Simulation summary

According to DFT-HSE06, monoclinic C1 N2 Ta2 V1 [Cm] (on the lattice of Ta2NbCN2) has a density of states within about 0.2 eV of the Fermi energy of 0.511 states/eV per atom. According to DFT (LDA), orthorhombic Ba3 Ca1 [Pmm2] has a density of states within about 0.2 eV of the Fermi energy of 1.476 states/eV per atom. According to DFT-HSE06, hexagonal Al6 Co1 Si2 [P6̄2m] (on the lattice of CoGa2Al6) has a density of states within about 0.2 eV of the Fermi energy of 0.302 states/eV per atom. According to DFT-r2SCAN, monoclinic Hg4 S2 Se1 Te1 [Cm] has a density of states within about 0.2 eV of the Fermi energy of 0.054 states/eV per atom. At the HSEsol level, orthorhombic Ga1 In1 Ti1 Zn1 [Pmmm] shows a density of states within about 0.2 eV of the Fermi energy of 0.229 states/eV per atom and a Fermi-surface average of vF of 8.398 10⁵ m/s. According to DFT (LDA), tetragonal Ge2 La1 Pt1 Si1 [I4mm] has a density of states within about 0.2 eV of the Fermi energy of 0.281 states/eV per atom. At the rMS-RPBEl level, cubic Hf2 Mn1 Ru1 [Fm3̄m] (on the lattice of Ta2MnRu) shows a density of states within about 0.2 eV of the Fermi energy of 0.729 states/eV per atom, a Fermi-surface average of vF of 4.537 10⁵ m/s and a maximum local spin moment of 0.001 μ_B. At the DFT (LDA) level, Lu2InSe [R-3m] shows a density of states within about 0.2 eV of the Fermi energy of 0.459 states/eV per atom and a Fermi-surface average of vF of 5.096 10⁵ m/s. According to DFT (LDA), rhombohedral Hf1 Mo4 [R3̄m] has a density of states within about 0.2 eV of the Fermi energy of 0.523 states/eV per atom. At the r²SCAN+SOC level, TiZr5C3 [R3] shows a density of states within about 0.2 eV of the Fermi energy of 0.600 states/eV per atom. According to mBEEF, MgCdInBi [Pmmm] (-1.6% uniaxial strain along [001]) has a density of states within about 0.2 eV of the Fermi energy of 0.385 states/eV per atom and a Fermi-surface average of vF of 9.810 10⁵ m/s. According to HSE03, rhombohedral As2 In5 N2 P1 [R3m] has a density of states within about 0.2 eV of the Fermi energy of 0.070 states/eV per atom.